Simulation summary

DFT-HSE06 run on Mo2IrRh5 intermetallic (space group Amm2) finished: density of states within about 0.4 eV of the Fermi energy = 0.604 states/eV per atom
DFT-r2SCAN run on A15 Cr3Si, As replacing Cr, 1 of 24 replaced finished: density of states within about 0.4 eV of the Fermi energy = 0.689 states/eV per atom
DFT-HSE06 run on Mg5Y intermetallic (space group R32), neutral Mg vacancy (next to 9 Mg and 3 Y), supercell of 24 atoms finished: density of states within about 0.4 eV of the Fermi energy = 0.574 states/eV per atom
DFT-HSE06 run on scandium telluride (Sc7Te) (space group Cmcm), Br replacing Te, 1 of 4 replaced finished: density of states within about 0.4 eV of the Fermi energy = 0.830 states/eV per atom
HSE12s run on Ni4AuAl3 intermetallic (space group P4/mmm), Pb replacing Al (site 1 of 3), 1 of 12 replaced finished: density of states within about 0.4 eV of the Fermi energy = 0.331 states/eV per atom
PBEsol+SOC run on 2Ha-TaSe2, Ru replacing Ta, 1 of 8 replaced finished: density of states within about 0.4 eV of the Fermi energy = 0.458 states/eV per atom, total magnetic moment per cell = 0.216 Bohr magnetons, largest local magnetic moment (spin contribution) = 0.039 Bohr magnetons
r²SCAN+rVV10 run on TaIrCo intermetallic (space group P63/mmc), Nb replacing Ta, x_Nb = 8.33% finished: density of states within about 0.4 eV of the Fermi energy = 0.636 states/eV per atom
DFT (LDA) run on scandium oxide (Sc5O2) (space group C2/c), C replacing O, x_C = 25% finished: density of states within about 0.4 eV of the Fermi energy = 1.129 states/eV per atom
DFT-r2SCAN run on IrCo4Cu3Al8 intermetallic (space group Pmm2), Pd replacing Cu (next to 8 Al, 5 Cu and 1 Ir), 1 of 6 replaced finished: density of states within about 0.4 eV of the Fermi energy = 0.296 states/eV per atom, spin polarization near the Fermi level = 9.85 %, total magnetic moment per cell = 5.03 Bohr magnetons, largest local magnetic moment (spin contribution) = 1.014 Bohr magnetons
DFT-r2SCAN run on La3PSe2 (space group Immm), neutral P vacancy, supercell of 30 atoms finished: density of states within about 0.4 eV of the Fermi energy = 0.523 states/eV per atom
DFT-r2SCAN run on Y2In3 intermetallic (space group Fdd2), Cd replacing In (11-fold site), 1 of 18 replaced finished: density of states within about 0.4 eV of the Fermi energy = 0.654 states/eV per atom
r²SCAN+rVV10 run on PtIn2 (space group Fm-3m), Ga substituting for In, 6.25% Ga finished: density of states within about 0.4 eV of the Fermi energy = 0.399 states/eV per atom
OFR2 run on AgCuAl4 intermetallic (space group P3m1), neutral antisite Al on the Cu sublattice, supercell of 24 atoms finished: density of states within about 0.4 eV of the Fermi energy = 0.296 states/eV per atom
HSEsol run on Y4NiRu3Ga intermetallic (space group Cm) finished: density of states within about 0.4 eV of the Fermi energy = 0.494 states/eV per atom
DFT (LDA) run on Ba2CaScTi2O9 (space group P-3m1) finished: density of states within about 0.4 eV of the Fermi energy = 0.491 states/eV per atom
mBEEF run on Al27Cu2Ni16 intermetallic (space group C2/m), close dopant pair finished: density of states within about 0.4 eV of the Fermi energy = 0.249 states/eV per atom
DFT-HSE06 run on Heusler ScNi2In, Ta replacing Sc, 1 of 8 replaced finished: density of states within about 0.4 eV of the Fermi energy = 0.467 states/eV per atom
OFR2 run on titanium niobium molybdenum carbide (Ti4NbMo3C4) (space group R3m), neutral antisite Ti on the Mo sublattice, supercell of 24 atoms finished: density of states within about 0.4 eV of the Fermi energy = 0.772 states/eV per atom
MS2 run on WSi2C3 (space group P3m1), Sn substituting for C (next to 1 Si and 3 W), 8.33% Sn (remark: doubtful: the cells may differ in a second way, such as a distortion that only some of them made, so their differences needn't come from the stated change) finished: density of states within about 0.4 eV of the Fermi energy = 0.238 states/eV per atom
DFT-HSE06 run on Co7Pd intermetallic (space group P-6m2) (remark: doubtful: the run may have ended in a false, metastable or unconverged electronic or spin state) finished: density of states within about 0.4 eV of the Fermi energy = 0.335 states/eV per atom, spin polarization near the Fermi level = -46.92 %, largest local magnetic moment (spin contribution) = 2.152 Bohr magnetons
DFT-r2SCAN run on La2Ni3Zn5 intermetallic (space group P-4m2), neutral Ni self-interstitial, supercell of 30 atoms finished: density of states within about 0.4 eV of the Fermi energy = 0.614 states/eV per atom
DFT-HSE06 run on yttrium ruthenium lead silicide (YRuPbSi) (space group P21/m) finished: density of states within about 0.4 eV of the Fermi energy = 0.289 states/eV per atom
DFT-HSE06 run on Au7AgIn6Sn2 intermetallic (space group Pmm2), Bi replacing Sn (next to 2 Ag and 5 Au), 1 of 4 replaced finished: density of states within about 0.4 eV of the Fermi energy = 0.261 states/eV per atom
PBEsol+SOC run on manganese ruthenium bismuth phosphide (MnRuBi2P2) (space group Pm) finished: density of states within about 0.4 eV of the Fermi energy = 0.602 states/eV per atom, largest local magnetic moment (spin contribution) = 2.808 Bohr magnetons, magnitude of the largest atomic orbital magnetic moment = 0.012 Bohr magnetons
DFT-PBEsol run on MgHf3Pd4 intermetallic (space group P4/mmm), neutral Mg vacancy, supercell of 32 atoms finished: density of states within about 0.4 eV of the Fermi energy = 0.799 states/eV per atom
DFT-r2SCAN run on scandium copper carbide (Sc2CuC2) (space group C2/m) finished: density of states within about 0.4 eV of the Fermi energy = 0.401 states/eV per atom
DFT-PBEsol run on magnesium indium phosphide (MgIn2P2) (space group P63/mmc), Sn replacing P, 1 of 16 replaced finished: density of states within about 0.4 eV of the Fermi energy = 0.147 states/eV per atom
DFT (LDA) run on Mg2La3In intermetallic (space group C2/m), Ge replacing In, 1 of 4 replaced finished: density of states within about 0.4 eV of the Fermi energy = 0.925 states/eV per atom
DFT-PBEsol run on YZn2Ga2 intermetallic (space group Fmmm) finished: density of states within about 0.4 eV of the Fermi energy = 0.258 states/eV per atom
SG4 run on Ti4ZnN2 (space group Cmcm), neutral Ti vacancy (4-fold site), 42-atom cell finished: density of states within about 0.4 eV of the Fermi energy = 0.539 states/eV per atom
HSE12 run on BaPd5 intermetallic (space group P6/mmm), Zn replacing Pd (8-fold site), 1 of 30 replaced finished: density of states within about 0.4 eV of the Fermi energy = 0.499 states/eV per atom
DFT-r2SCAN run on Ge3C2 (space group I-4m2), neutral Ge vacancy (site 1 of 4), supercell of 50 atoms finished: density of states within about 0.4 eV of the Fermi energy = 0.168 states/eV per atom